Computed values

triclinic MgCo4P12O36 [P1] / r²SCAN+U / net magnetic moment μ: 0.00 μB/atom
tetragonal BaCoGa6 [P4/mmm] / r2SCAN / net magnetic moment μ: 0.00 μB/atom
trigonal Rb3Mg2MnCl9 [P-3m1] / r²SCAN+U+rVV10 / net magnetic moment μ: 0.00 μB/atom
La2MgZrO [P4/mmm] / r2SCAN / net magnetic moment μ: 0.00 μB/atom
tetragonal Ba2CuPuO6 [I4/m] / r2SCAN / net magnetic moment μ: 0.00 μB/atom
orthorhombic Y10SiSb5 [Pmc21] / r²SCAN+rVV10 / net magnetic moment μ: 0.08 μB/atom
trigonal Cs2CeYSe4 [P-3m1] / r²SCAN+rVV10 / net magnetic moment μ: 0.12 μB/atom
Mn2Co2GaGe [Pmc21] / r2SCAN / net magnetic moment μ: 1.49 μB/atom
rhombohedral Na2HgMnBr6 [R3] / r²SCAN+U+rVV10 / net magnetic moment μ: 0.00 μB/atom
trigonal Al2Cr4Se9 [P-3c1] / r2SCAN / net magnetic moment μ: 0.80 μB/atom
cubic Ba2FePtO6 [Fm-3m] / r²SCAN+U / net magnetic moment μ: 0.60 μB/atom
monoclinic K2LaUTe4 [P2/m] / r²SCAN+rVV10 / net magnetic moment μ: 0.38 μB/atom